Calculations on the reaction AlCpI2* → AlI2* + (Cp)* on Al/Ni-terminated NiAl(110) with optB88-vdW//rev-vdW-DF2 (remark: the same calculation in rev-vdW-DF2 missed its lab check) yield an activation barrier from the adsorbed reactant of 0.42 eV and an energy of the transition state relative to the gas-phase reactant of -1.57 eV.
With r²SCAN, we obtain for interstitial H in amorphous In-Zn oxide (In:Zn = 1:2) (charge +1, as a hydroxyl whose O is bonded to Zn at 2.11 Å, Zn at 2.13 Å, In at 2.32 Å, with the next O 1.89 Å from H) (remark: a learned potential made the glass; this method's wavenumbers just missed their lab check) a harmonic O-H stretch wavenumber of 3289 cm-1, a O-H bond length of 0.989 Å and a Bader charge of H of 0.60 e.
With r²SCAN, we obtain for the 32 In atoms in amorphous phase of In-Ga-Zn-O with 4:2:3 cation stoichiometry (quenched structure 5, no defects) (remark: not checked against measurements; a learned potential made the glass) a mean initial-state In 1s binding-energy shift (of the 15 bonded to 5 O, relative to the mean of all) of 0.10 eV and a mean initial-state In 1s binding-energy shift (of the 16 bonded to 6 O, relative to the mean of all) of -0.13 eV.
Calculations on Ti on W's site in 2H-WSe2 in P63/mmc with HSE06 (remark: this method missed its lab check) yield a lowest stable charge of -2 e.
With transition-state theory on r2SCAN+rVV10, we obtain for the reaction O-H* + AlHMe2 → O-AlHMe* + CH4 (AlHMe2 = hydridodimethylaluminium) on methylated amorphous SiO2 with 2.8 Si-CH3/nm² and 1.4 OH/nm² (model of SiOCH) (1.45 nm² slab cell, gas phase at 10 Pa) (remark: this method missed its lab check on sticking probabilities; one patch of a glass that a learned potential made; the slab may have a lower form; with estimated vibrations) a log10 of the net rate per site in s⁻¹, ignoring competing reactions (150 °C) of 4.5, a log10 of the net rate per site in s⁻¹, ignoring competing reactions (250 °C) of 4.4, a log10 of the net rate per site in s⁻¹, ignoring competing reactions (350 °C) of 3.9 and a log10 of the net rate per site in s⁻¹, ignoring competing reactions (450 °C) of 3.4.
With r²SCAN, we obtain for the (110) facet of LiF in Fm-3m (15.5 Å slab cut with a step profile, in-plane cell lengths 3.99 and 5.64 Å, Li lying 0.10 Å inward of the outermost atom) a Bader charge of 0.92 e and a shortest Li-F distance of 1.868 Å.
Calculations on the gas-phase reaction BiHCl2 → BiCl2 + H with a collision-limit estimate on ωB97M(2)//PBE0-D3(BJ) (remark: not checked against measurements) yield a log10 of an upper bound on the high-pressure rate constant in s⁻¹ (200 °C) of -8.1, a log10 of an upper bound on the high-pressure rate constant in s⁻¹ (300 °C) of -3.9 and a log10 of an upper bound on the high-pressure rate constant in s⁻¹ (400 °C) of -0.9.
Calculations on Se/h-BN (one atom on a pristine free-standing monolayer) (at the saddle point for passage through the sheet) with r2SCAN+rVV10 (remark: bonds of the sheet break open; within the noise) yield a harmonic wavenumber of the guest with the sheet held still (3rd highest mode, negative if imaginary) of -88 cm-1.
Calculations on an O atom (bonded to C, and to Cu of the surface) of intact adsorbed benzaldehyde on adsorbate-free Cu (111) facet (coverage 1.14 × 10¹⁴ cm⁻²) with r2SCAN on r2SCAN+rVV10 geometries yield a Bader charge of O (ground state) of -1.18 e, a Bader charge of O (with the core hole, counting its charge) of -0.76 e and an adsorbate's gain of Bader electrons with the core hole (which overstates the charge transfer) of 0.84.
With ωB97M-V//r2SCAN+rVV10, we obtain for the reaction O-H* + MoO2Cl2 → O-MoO2Cl* + HCl at a full inhibitor layer of trimethoxy(propyl)silane (bound by Si(nPr)(OMe)3 + H* → SiC5H13O2* + CH4O; 2.3 per nm²), less one molecule per cell, on hydroxylated monoclinic ZrO2(-111), with 4.5 bridging OH per nm² (1.33 nm² cell) (remark: not checked against measurements) a reaction energy (from the separated reactants to the adsorbed products) of -2.36 eV and a reaction energy (from the separated reactants to the separated products) of -1.95 eV.
Calculations on the gas-phase EI fragmentation pathway Ir(CO)3 + e⁻ → [Ir(CO)2]⁺ + CO + 2e⁻ with r2SCAN-D4//ωB97X-D3(BJ) (remark: not checked against measurements; a ground state's spin is unsure) yield a thermochemical threshold energy at 0 K of 10.33 eV.
Calculations on the reaction H* + H* → H2(g) (recombinative desorption) at two bonded surface atoms (Ga-H and N-H) on otherwise clean GaN(10-10), with one In atom in the nearest like top site that isn't bonded to the site (A = 1.32 nm² per surface cell) with r2SCAN+rVV10 yield a Bader charge of the reacting Ga atom at the transition state of 1.63 e and a Bader charge of the reacting N atom at the transition state of -1.60 e.
With PBEsol ΔSCF on r2SCAN+rVV10 geometries, we obtain for a Cl atom (bonded to Al of the surface) of reacted TiCl4 (split into Cl3Ti (on Al and O) and Cl (on Al)) on pristine am-Al2O3 surface (coverage 0.90 × 10¹⁴ cm⁻²) (remark: its lab check passed, but had no case like this; one small patch, and a learned potential made the glass; other products may be lower) a core-level Cl 2p3/2 binding energy (from the vacuum level of the adsorbate-free surface, calibrated to one measured line) of 204.28 eV.
With r2SCAN+rVV10, we obtain for the reaction Ga* + 3 F* + 3 CH3COOH(g) → Ga vacancy + Ga(CH3COO)3(g) + 3 HF(g) at a top Ga atom (originally bonded to 3 F and 2 O) on fluorine-passivated β-Ga2O3(010) with 11.6 fluorine atoms per nm² (surface area of 1.37 nm² per cell) (remark: this method missed its lab check on which materials etch; the surface is metastable, as it has a lower form) an overall reaction energy per atom removed of 4.09 eV.
With rev-vdW-DF2, we obtain for cyclic CH(O)CHCHCHCHCH adsorbed on the Mo(321) surface a net Bader charge on the adsorbate of -1.57 e, a work function change on adsorption (one adsorbate per 1.11 nm²) of -0.42 eV and a highest harmonic wavenumber of the adsorbate of 3062 cm-1.
Calculations on oxygen vacancy in amorphous In–Ga–Zn–O (In:Ga:Zn = 2:1:1) (S2 (171-atom structural model)) with HSE06 (relaxed in HSE06) + transition-state theory with r2SCAN prefactors (remark: a learned potential made the glass; not checked against measurements; corrected for the glass's own relaxation) yield a log10 of the defect's diffusivity in cm²/s (charge +2, at 100 °C) of -16.0, a log10 of the defect's diffusivity in cm²/s (charge +2, at 200 °C) of -13.1, a log10 of the defect's diffusivity in cm²/s (charge +2, at 300 °C) of -11.2 and a log10 of the defect's diffusivity in cm²/s (charge +2, at 400 °C) of -9.9.